Calculations on orthorhombic SnBa2TeS6 in Pmn21 with mBEEF yield a reflectance R at λ = 589 nm of 28.50 %, a refractive index at 589 nm of 3.269, an optical extinction coefficient at a wavelength of 589 nm of 0.253, a refractive index at 193 nm of 1.933 and an optical extinction coefficient at a wavelength of 193 nm of 1.773.
Calculations on monoclinic Na6AsPS8 in Pm with r²SCAN yield a reflectance R at λ = 589 nm of 11.57 %, a refractive index at 589 nm of 2.031, an optical extinction coefficient at a wavelength of 589 nm of 0.000, a refractive index at 193 nm of 2.125 and an optical extinction coefficient at a wavelength of 193 nm of 0.915.